Computed values

Calculations on Ag2PbGeS2Se2 in C2 with PBEsol0 yield a calculated band gap of 2.1 eV.
Calculations on Y₂TiNbGe₂ in P4̄m2, no. 115 with PBEsol yield a calculated band gap of 0.0 eV.
With PET-OMat-S (machine-learned potential), we obtain for B₄P₂AsSb in P3m1, no. 156 a min. optical phonon freq. at Γ (imag. as negative) of 96.19 1/cm.
With HSE06, we obtain for ordered Cd₀.₅Hg₀.₅Se₀.₅Te₀.₅ in R3m, no. 160 (+3% biaxial strain in the (0001) plane) a V/N of 33 Å³ per atom.
Calculations on CdPb₃Sn₂Te₆ in Pm, no. 6 (at 3 GPa) with GAM yield a V/N of 35 Å³ per atom.
With HSE06, we obtain for ScAu₂Zn in Fm3̄m, no. 225 a V/N of 18 Å³ per atom.
Calculations on GaSe in P6₃/mmc, no. 194 (started as NiAs type) with HSE06+D3(BJ) (remark: doubtful: it includes the strain energy of another functional's geometry) yield a relative energy E_rel (reference: P63/mmc structure) of 252.7 meV per atom.
Calculations on ScZn₅ in F4̄3m, no. 216 with WC (remark: doubtful: it includes the strain energy of another functional's geometry) yield a formation energy from the elements of -0.1 eV per atom.
Calculations on RbLiCdO2 in C2/m with r2SCAN yield a min. optical phonon freq. at Γ (imag. as negative) of 49.35 1/cm, a mean electronic dielectric constant ε_∞ of 3.534 and an isotropically averaged refractive index n(λ → ∞) of 1.880.
Calculations on K₂H₂Se in C2/c, no. 15 (on the lattice of K2H2Te) with MACE-MPA-0 (machine-learned potential) (remark: without LO-TO splitting) yield a top zone-centre optical mode of 4151 1/cm.
With HSE06+D3(BJ), we obtain for ordered In₀.₅Ga₀.₅S₀.₅Te₀.₅ in P3̄m1, no. 164 (-0.5% biaxial strain in the (0001) plane) a calculated minimum direct band gap of 0.459 eV, an energy relative to the unstrained structure of 0.382 meV per atom and a direction-averaged in-plane stress σ_ip (positive for tension) of -0.465 GPa.
Calculations on Pb2CdI6 in P-31m (-2.25% biaxial strain in the (0001) plane, other dimensions held) with r2SCAN+D3(BJ) yield an energy relative to the unstrained structure of 5.585 meV per atom and a direction-averaged in-plane stress σ_ip (positive for tension) of -1.014 GPa.
Calculations on SnNi3Ge2 in P6/mmm with PBEsol yield a formation energy from the elements of -0.3 eV per atom.
Calculations on YLuO3 in R32 with r2SCAN yield an average electron effective mass of 0.47 m_e.
With PBEsol, we obtain for Pb₆Se₂S₃ in C2, no. 5 a V/N of 28 Å³ per atom.
With r2SCAN, we obtain for In₂B₅N₄As₃ in Cm, no. 8 a min. optical phonon freq. at Γ (imag. as negative) of 31.26 1/cm.
Calculations on BaP₄ in P2₁/c, no. 14 with HSE06 yield a density ρ of 3.131 g/cm^3, an average distance from each atom to its closest neighbor of 2.359 Å, a lattice parameter a of 6.404 Å, a lattice parameter b of 5.424 Å, a unit-cell edge length c of 8.003 Å and an angle between the a and c axes of the conventional cell of 94.52 degrees.
Calculations on LaNbS₄ in I4₁/a, no. 88 with r2SCAN+D3(BJ)-ATM yield a mean electronic dielectric constant ε_∞ of 7.609 and an isotropically averaged refractive index n(λ → ∞) of 2.758.
With PET-OMat-S (machine-learned potential), we obtain for MoSiB₄ in Immm, no. 71 a formation energy from the elements of 0.1 eV per atom.
Calculations on ordered Mg₀.₂₅Zn₀.₇₅SiO₃ in C2, no. 5 with HSE12s (remark: doubtful: it includes the strain energy of another functional's geometry) yield an excess enthalpy over a mechanical mixture of Ibam ZnSiO₃ and Ibam MgSiO₃ of -1.712 meV per atom.
With r2SCAN, we obtain for Li2ZnSnS3Se in P1 a density ρ of 3.496 g/cm^3, an average distance from each atom to its closest neighbor of 2.386 Å, a lattice parameter a of 5.677 Å, a lattice parameter b of 5.735 Å, a unit-cell edge length c of 6.753 Å and an average distance from the Li site to its 4 nearest neighbors of 2.466 Å.
Calculations on ScNiGe in Pnma, no. 62 with MACE-MPA-0 (machine-learned potential) yield a V/N of 16 Å³ per atom.
With PET-OMat-S (machine-learned potential), we obtain for La₂PdCu₃ in Pmm2, no. 25 a min. optical phonon freq. at Γ (imag. as negative) of 61.87 1/cm.
Calculations on Sr₄TiSnO₈ in C2/m, no. 12 with PBEsol yield a G_VRH of 66.30 GPa, an aggregate Young's modulus Y (VRH) of 169.6 GPa, a maximum zone-centre phonon frequency ω_max of the modelled cell of 788.4 1/cm, a Voigt-Reuss-Hill Poisson ratio ν_VRH of 0.279, a polycrystalline longitudinal sound velocity of 6.316 km s⁻¹ and a polycrystalline transverse sound velocity of 3.497 km s⁻¹.